According to PBEsol, BaBr5SbSr3 (space group Imm2, No. 44) ((010) biaxial strain, ε = -2.4%) (remark: without LO-TO splitting) has a highest zone-center phonon frequency of 166 cm⁻¹. At the rev-vdW-DF2 level, AsSeCl (space group R3m) (remark: without LO-TO splitting) shows a highest zone-center phonon frequency of 274 cm⁻¹. At the r2SCAN level, AlBGa2Sb4 (space group I-42m, No. 121) (remark: without LO-TO splitting) shows a highest zone-center phonon frequency of 515 cm⁻¹. At the PBEsol level, Si5Ge3 (space group P1) (remark: without LO-TO splitting) shows a highest zone-center phonon frequency of 432 cm⁻¹. According to rVV10, CNH6F (space group R3m, No. 160) (remark: without LO-TO splitting) has a highest zone-center phonon frequency of 3049 cm⁻¹. According to PBEsol, BGaInP3 (space group P63mc, No. 186) ((0001) biaxial strain, ε = -2%) (remark: without LO-TO splitting) has a highest zone-center phonon frequency of 683 cm⁻¹. According to PET-OMat-S (machine-learned potential), NiAl5 (space group P-3m1) (remark: without LO-TO splitting) has a highest zone-center phonon frequency of 331 cm⁻¹. According to PBEsol, CsLaO8Se2 (space group P-3m1, No. 164) (constrained to the CsLaS2O8 lattice) (remark: without LO-TO splitting) has a highest zone-center phonon frequency of 961 cm⁻¹. According to LDA, H6Mg2Sr (space group P-31m, No. 162) (remark: without LO-TO splitting) has a highest zone-center phonon frequency of 1347 cm⁻¹. According to PET-MAD-S 1.6 (machine-learned potential), Ga2H6Ra (space group R3m, No. 160) (remark: without LO-TO splitting) has a highest zone-center phonon frequency of 1863 cm⁻¹. According to HSE06, MgP2Rb4 (space group R-3m, No. 166) (constrained to the Rb4CdP2 lattice) (remark: without LO-TO splitting) has a highest zone-center phonon frequency of 474 cm⁻¹. At the PET-OMat-S (machine-learned potential) level, Hf3Zn (space group Pm-3m, No. 221) (remark: without LO-TO splitting) shows a highest zone-center phonon frequency of 152 cm⁻¹. At the PBEsol level, PNbO4 (space group I41/a) (remark: without LO-TO splitting) shows a highest zone-center phonon frequency of 906 cm⁻¹. According to HSE06, Ag2CeGa (space group Fm-3m, No. 225) (remark: without LO-TO splitting) has a highest zone-center phonon frequency of 143 cm⁻¹. At the HSE06+D3 level, HfPtS4 (space group P-3m1, No. 164) (remark: without LO-TO splitting) shows a highest zone-center phonon frequency of 351 cm⁻¹. According to HSE06, Nb5In3 (space group Cmmm) (remark: without LO-TO splitting) has a highest zone-center phonon frequency of 248 cm⁻¹. According to r2SCAN, CaCu2Sn2 (space group C2/m) (-1.5% uniaxial strain along [001], other dimensions held) (remark: without LO-TO splitting) has a highest zone-center phonon frequency of 226 cm⁻¹. At the r2SCAN level, L12 GeMn3 (space group Pm-3m, No. 221) ((001) biaxial strain, ε = -2%) (remark: without LO-TO splitting) shows a highest zone-center phonon frequency of 281 cm⁻¹. According to r2SCAN+D4, Ga4Al2P3As3 (space group P-4m2) (+4.5% uniaxial strain along [100]) (remark: without LO-TO splitting) has a highest zone-center phonon frequency of 430 cm⁻¹. According to SevenNet-0 (machine-learned potential), CaSeSnTe (space group Pmm2, No. 25) (remark: without LO-TO splitting) has a highest zone-center phonon frequency of 144 cm⁻¹. According to SOGGA, CaHO2V (space group P4/mmm, No. 123) (remark: not the ground state; doubtful; without LO-TO splitting) has a highest zone-center phonon frequency of 1747 cm⁻¹. At the PBEsol level, ordered CsSnCl2.5I0.5 (space group Amm2, No. 38) ((001) biaxial strain, ε∥ = +2%, ε⊥ = 0) (remark: without LO-TO splitting) shows a highest zone-center phonon frequency of 244 cm⁻¹. According to HSE06, HgPdTa (space group P4/nmm, No. 129) (remark: without LO-TO splitting) has a highest zone-center phonon frequency of 204 cm⁻¹. According to optB88-vdW, chalcopyrite AuInTe2 (remark: without LO-TO splitting) has a highest zone-center phonon frequency of 156 cm⁻¹. At the PBEsol level, AlAs3In4N2 (space group R3m, No. 160) (remark: without LO-TO splitting) shows a highest zone-center phonon frequency of 677 cm⁻¹. At the PBEsol level, CTiV2 (space group Cmcm, No. 63) (remark: without LO-TO splitting) shows a highest zone-center phonon frequency of 552 cm⁻¹. At the PBEsol level, O4PtTi (space group I41md, No. 109) (remark: without LO-TO splitting) shows a highest zone-center phonon frequency of 755 cm⁻¹. At the PBEsol level, ordered Cd0.75Hg0.25TlCl (space group I-42m, No. 121) ((001) biaxial strain, ε = +2.4%) (remark: without LO-TO splitting) shows a highest zone-center phonon frequency of 112 cm⁻¹. According to r2SCAN, CuIn4Ni (space group P4/mmm, No. 123) (P = 3 GPa) (remark: without LO-TO splitting) has a highest zone-center phonon frequency of 207 cm⁻¹. At the r2SCAN level, Ag2F6RbRh (space group R-3, No. 148) ((11-20) biaxial strain, ε = -0.8%) (remark: without LO-TO splitting) shows a highest zone-center phonon frequency of 519 cm⁻¹. According to PET-MAD-S 1.6 (machine-learned potential), F6Na8S (space group R-3, No. 148) (constrained to the Ag8SF6 lattice) (remark: without LO-TO splitting) has a highest zone-center phonon frequency of 349 cm⁻¹. According to PBEsol, CuMgRhSn (space group F-43m, No. 216) (remark: without LO-TO splitting) has a highest zone-center phonon frequency of 267 cm⁻¹.